Simulation summary

Task: estimate the hybrid DFT (HSE06) result for a (001) film of Pd4Au5 (thickness ≈ 12 Å, indexed as {100} in the underlying cubic cell, Ag substituted for the outermost Au).
Answer: workfunction 4.79 eV

Q: What does DFT-LDA give for hexagonal SrPtZn (10-10) [P-62m, no. 189] (12.5 Å thick)?
A: The workfunction is 2.63 eV.

Q: What does DFT (PBEsol) give for monoclinic CoCr2Te4 (0 0 1) [C2/m, no. 12] (11.6 Å thick)?
A: The workfunction is 4.58 eV.

Task: estimate the hybrid DFT (HSE06) result for trigonal Ca3Mg4Y2 (11-20) [P-3m1, no. 164] (11.0 Å thick).
Answer: workfunction 3.28 eV

Task: estimate the r2SCAN+rVV10 result for orthorhombic HfTi3Si4 (0 1 0) [Pmc2_1, no. 26] (10.1 Å thick).
Answer: workfunction 4.09 eV

Task: estimate the hybrid DFT (HSE06) result for monoclinic CaNi2In2 (0 1 0) [C2/m, no. 12] (11.9 Å thick).
Answer: workfunction 3.65 eV

Q: What does DFT (PBEsol) give for tetragonal Ta4CoP (1 0 1) [P4/mcc, no. 124] (5.7 Å thick)?
A: The workfunction is 4.22 eV.

Task: estimate the HISS result for tetragonal Zr5Rh4Cu (1 1 0) [P4/mmm, no. 123] (9.3 Å thick).
Answer: workfunction 3.89 eV

Q: What does DFT (PBEsol) give for rhombohedral LaYP2 (11-20) [R-3m, no. 166] (10.2 Å thick)?
A: The workfunction is 3.58 eV.

Q: What does hybrid DFT (HSE06) give for cubic MgCu2In (1 1 0) [Fm-3m, no. 225] (6.6 Å thick)?
A: The workfunction is 4.32 eV.

Task: estimate the HISS result for a sheet of orthorhombic CoSeBr [Pmmn, no. 59] (1 monolayer) (remark: doubtful: this k-mesh is coarse for a metal).
Answer: workfunction 6.84 eV

Q: What does DFT-LDA give for NiAs-type niobium monosulfide (10-10) (11.3 Å thick)?
A: The workfunction is 4.44 eV.

Task: estimate the WC result for cubic WMn2Si (1 1 0) [Fm-3m, no. 225] (10.1 Å thick).
Answer: workfunction 4.64 eV

Q: What does DFT (PBEsol) give for tetragonal Ti2Ni2CuAl5 (1 0 0) [P4/mbm, no. 127] (8.7 Å thick)?
A: The workfunction is 4.41 eV.

Task: estimate the BEEF-vdW result for a (10-10) film of CoAuSn4 (about 8 Å thick ({211} on the underlying cubic axes), with Sb for the outermost Sn) (remark: doubtful: a label or description may not fit the structure that was computed).
Answer: workfunction 4.57 eV

Q: What does hybrid DFT (HSE06) give for hexagonal MoRu4Co (11-20) [P-6m2, no. 187] (4.0 Å thick) (remark: doubtful)?
A: The workfunction is 4.15 eV.

Task: estimate the DFT (PBEsol) result for a (100) film of SrInN (thickness ≈ 10 Å, indices referred to the ordered cell, Li substituted for the outermost In).
Answer: workfunction 2.43 eV

Q: What does r2SCAN+SOC give for orthorhombic ScPtGa (0 1 0) [Pnma, no. 62] (4.3 Å thick)?
A: The workfunction is 4.26 eV.

Task: estimate the hybrid DFT (HSE06) result for tetragonal Sc3VRu4 (1 1 0) [P4/mmm, no. 123] (4.4 Å thick).
Answer: workfunction 3.19 eV

Q: What does DFT (PBEsol) give for tetragonal Fe6Co2N (1 0 1) [I4/mmm, no. 139] (4.1 Å thick)?
A: The workfunction is 4.84 eV.

Task: estimate the HSE06+D3(BJ) result for a sheet of trigonal PoSbBr [P3m1, no. 156] (3L) (remark: doubtful).
Answer: workfunction 6.80 eV

Task: estimate the DFT (r2SCAN) result for tetragonal UNiSb2 (1 0 1) [P4/nmm, no. 129] (7.7 Å thick) (remark: doubtful).
Answer: workfunction 4.56 eV

Task: estimate the hybrid DFT (HSE06) result for the (110) surface of TiNb2Ru3 [P4/mmm] (8.6 Å film).
Answer: workfunction 4.53 eV

Task: estimate the DFT (r2SCAN) result for a (0001) film of Rh2Co (≈13-Å-thick layer, film plane {111} in the underlying cubic frame) (remark: doubtful).
Answer: workfunction 5.20 eV

Task: estimate the HISS result for rhombohedral Sc2BiS (11-20) [R-3m, no. 166] (7.6 Å thick).
Answer: workfunction 3.80 eV

Q: What does DFT (PBEsol) give for orthorhombic Ta11W (0 1 0) [Cmmm, no. 65] (6.9 Å thick)?
A: The workfunction is 4.85 eV.

Q: What does DFT (r2SCAN) give for tetragonal CrPd8 (1 0 0) [I4/mmm, no. 139] (4.1 Å thick) (remark: not the ground state; doubtful)?
A: The workfunction is 4.52 eV.

Task: estimate the hybrid DFT (HSE06) result for tetragonal Ba2Zn (1 1 0) [I4/mmm, no. 139] (8.6 Å thick).
Answer: workfunction 2.53 eV

Task: estimate the DFT (PBEsol) result for the (110) surface of MoRh3Zn2 [P4/mmm] (6.0 Å film).
Answer: workfunction 4.81 eV

Task: estimate the DFT (PBEsol) result for orthorhombic ScZr2Bi (0 0 1) [Cmcm, no. 63] (4.3 Å thick).
Answer: workfunction 3.65 eV

Q: What does TASK give for tetragonal LaCoBN (1 0 0) [P4/nmm, no. 129] (9.2 Å thick)?
A: The workfunction is 2.38 eV.

Task: estimate the r2SCAN+SOC result for the (110) surface of YZrZn2 [P4/mmm] (9.6 Å film).
Answer: workfunction 3.52 eV